| crystal | system | theory | remark | mean anion–cation relative displacement [Å] | effective charge of an anion over its travel [e] |
|---|---|---|---|---|---|
| yttrium- and gadolinium-doped Pca2_1 HfO2 with the two dopants on 3.12% and 3.12% of the cation sites respectively and 1.56% of the O sites vacant for charge compensation | stress-free, one quasi-random Hf30YGdO63 cell, uniform polarization reversal through the tetragonal structure | r²SCAN+rVV10 | the tetragonal structure is distorted | 0.537 | -1.95 |
| polar orthorhombic (Pca21) HfO2 with Al on 6.25% of the cation sites and compensating vacancies on 1.56% of the O sites | (001) film at -2% biaxial strain, one quasi-random Hf30Al2O63 cell, uniform polarization reversal with oxygen crossing the cation planes, through Pbcm | r²SCAN+rVV10 | - | 0.724 | -1.98 |
| wurtzite AlN co-doped with Be on 8.33% of cation sites and O on 8.33% of anion sites | stress-free, one quasi-random Al44Be4N44O4 cell, uniform polarization reversal through the layered hexagonal structure | r²SCAN+rVV10 | - | 1.187 | -2.87 |
| wurtzite ZnO with Be on 4.17% of the cation sites | stress-free, one quasi-random Zn46Be2O48 cell, uniform polarization reversal through the layered hexagonal structure | r²SCAN+rVV10 | - | 1.247 | -1.99 |
| o-HfO2:Ce (Pca2₁, 12.5% of cations) with the dopants filling successive neighbouring cation planes stacked along [010] | stress-free, Hf28Ce4O64 cell, uniform polarization reversal through the tetragonal structure | r²SCAN+rVV10 | - | 0.531 | -1.93 |
| Pca2₁ Hf0.5Zr0.5O2 with 6.25% Gd on cation sites, compensated by vacancies on 1.56% of O sites | (111) film at -1% biaxial strain, one quasi-random Hf15Zr15Gd2O63 cell, uniform polarization reversal with oxygen crossing the cation planes, through Pbcm | r²SCAN+rVV10 | - | 0.684 | -2.02 |
| Pca21 La:ZrO2 (6.25% La on the cation sublattice, 1.56% compensating V_O on the O sublattice, dopants filling adjacent (001) cation planes in sequence) | stress-free, Zr30La2O63 cell, uniform polarization reversal with oxygen crossing the cation planes, through Pbcm | r²SCAN+rVV10 | - | 0.661 | -2.02 |
| polar orthorhombic (Pca21) Hf0.5Zr0.5O2 with Ce on 18.8% of the cation sites | stress-free, one quasi-random Hf13Zr13Ce6O64 cell, uniform polarization reversal with the polar and spacer layers swapping roles | r²SCAN+rVV10 | - | 0.507 | -1.94 |
| wurtzite AlN with Lu on 33.3% of the cation sites | (0001) film at +1% biaxial strain, one quasi-random Al32Lu16N48 cell, uniform polarization reversal through the layered hexagonal structure | r²SCAN+rVV10 | - | 1.035 | -3.04 |
| polar orthorhombic (Pca21) ZrO2 with Ce on 6.25% of the cation sites | (001) film at +1% biaxial strain, one quasi-random Zr30Ce2O64 cell, uniform polarization reversal with the polar and spacer layers swapping roles | r²SCAN+rVV10 | - | 0.535 | -1.92 |
| Pca2₁ ZrO2 with 3.12% Pb on cation sites, compensated by vacancies on 1.56% of O sites | stress-free, one quasi-random Zr31PbO63 cell, uniform polarization reversal with oxygen crossing the cation planes, through Pbcm | r²SCAN+rVV10 | - | 0.683 | -2.05 |
| wz-AlN with a cation-site In concentration of 50% | stress-free, one quasi-random Al24In24N48 cell, uniform polarization reversal through the layered hexagonal structure | r²SCAN+rVV10 | - | 1.281 | -2.97 |
| Ta- and N-doped o-HfO2 (Pca2₁), Ta on 12.5% of cation sites and N on 6.25% of anion sites | stress-free, one quasi-random Hf28Ta4O60N4 cell, uniform polarization reversal with oxygen crossing the cation planes, through Pbcm | r²SCAN+rVV10 | - | 0.683 | -2.04 |
| wurtzite GaN with Zn on 16.7% of the cation sites and Si on 16.7% of the cation sites | stress-free, one quasi-random Ga32Zn8Si8N48 cell, uniform polarization reversal through the layered hexagonal structure | r²SCAN+rVV10 | - | 1.269 | -2.97 |
| lanthanum- and cerium-doped Pca2_1 HfO2 with the two dopants on 6.25% and 3.12% of the cation sites respectively and 1.56% of the O sites vacant for charge compensation | stress-free, one quasi-random Hf29La2CeO63 cell, uniform polarization reversal with the polar and spacer layers swapping roles | r²SCAN+rVV10 | - | 0.506 | -1.94 |
| lithium- and vanadium-codoped wurtzite AlN, with 4.17% and 4.17% of cation sites occupied, respectively | stress-free, one quasi-random Al44Li2V2N48 cell, uniform polarization reversal through the layered hexagonal structure | r²SCAN+rVV10 | - | 1.165 | -2.99 |
| Pca2₁ Hf0.5Zr0.5O2 with 6.25% Ca on cation sites, compensated by vacancies on 3.12% of O sites | stress-free, one quasi-random Hf15Zr15Ca2O62 cell, uniform polarization reversal through the tetragonal structure | r²SCAN+rVV10 | the tetragonal structure is distorted | 0.480 | -1.97 |
| Pca2₁ HfO2 with 18.8% Lu on cation sites, compensated by vacancies on 4.69% of O sites | stress-free, one quasi-random Hf26Lu6O61 cell, uniform polarization reversal with the polar and spacer layers swapping roles | r²SCAN+rVV10 | the polar phase is strongly distorted; a more distorted form of the stress-free polar phase is lower | 0.384 | -1.98 |
| polar orthorhombic (Pca21) Hf0.5Zr0.5O2 with Er on 6.25% of the cation sites and compensating vacancies on 1.56% of the O sites | stress-free, one quasi-random Hf15Zr15Er2O63 cell, uniform polarization reversal through the tetragonal structure | r²SCAN+rVV10 | - | 0.536 | -1.96 |
| polar orthorhombic (Pca21) ZrO2 with Ti on 6.25% of the cation sites | stress-free, one quasi-random Zr30Ti2O64 cell, uniform polarization reversal with oxygen crossing the cation planes, through Pbcm | r²SCAN+rVV10 | - | 0.708 | -2.02 |
| wz-Al0.83Sc0.17N with a cation-site In concentration of 2.08% | stress-free, one quasi-random Al39Sc8InN48 cell, uniform polarization reversal through the layered hexagonal structure | r²SCAN+rVV10 | - | 1.148 | -2.98 |
| wz-AlN with a cation-site Lu concentration of 16.7% | (0001) film at -3% biaxial strain, one quasi-random Al40Lu8N48 cell, uniform polarization reversal through the layered hexagonal structure | r²SCAN+rVV10 | - | 1.285 | -2.90 |
| polar orthorhombic (Pca21) Hf0.5Zr0.5O2 with Ge on 6.25% of the cation sites | (111) film at -2% biaxial strain, one quasi-random Hf15Zr15Ge2O64 cell, uniform polarization reversal through the tetragonal structure | r²SCAN+rVV10 | the tetragonal structure is distorted | 0.507 | -1.94 |
| Pca2₁ HfO2 with 6.25% Sc on cation sites, compensated by vacancies on 1.56% of O sites | (001) film at -3% biaxial strain, one quasi-random Hf30Sc2O63 cell, uniform polarization reversal with the polar and spacer layers swapping roles | r²SCAN+rVV10 | - | 0.577 | -2.05 |